DFT results

Rb3(BF4)(BH4)2 in #44 by r²SCAN+D3 => enthalpy of formation -1.39 eV/atom
RbCuF4 in I4/mcm by GGA-PBE => enthalpy of formation -1.94 eV/atom
Y(BH4)Br2 in Imm2 by r²SCAN+rVV10 => enthalpy of formation -0.92 eV/atom
Ni2Au7P in P-6m2, no spin by r²SCAN => volume per atom 15.9 Å3/atom
NaSbO2(OH)2 in #43 by r²SCAN+rVV10 => enthalpy of formation -1.51 eV/atom
Cu2HgS2 in C2 by r²SCAN => mass per unit volume 6.59 g/cm³, cohesive energy 3.03 eV/atom
NaInSi2O6 pyroxene by r²SCAN => enthalpy of formation -2.64 eV/atom
LuMg2 in #139 by r²SCAN => mass per unit volume 5.03 g/cm³, energy relative to the most stable decomposition products 23 meV atom⁻¹, cohesive energy 2.61 eV/atom, density of states at the Fermi energy 0.61 per eV per atom
Cs2Pt3Se4 in #166 by HSEsol => volume per atom 30.6 Å3/atom
Ba3TiTc2O9 in P4/mmm by r²SCAN linear response, Monte Carlo => Néel temperature from linear-response theory 762 K
Cd(OH)2 in #33 by r²SCAN+D3 => calculated smallest direct band-gap energy Eg,dir 2.27 eV
CaY2ThTe6 in #12 by r²SCAN+rVV10 => mass per unit volume 5.65 g/cm³, energy relative to the most stable decomposition products 41 meV atom⁻¹, cohesive energy 4.84 eV/atom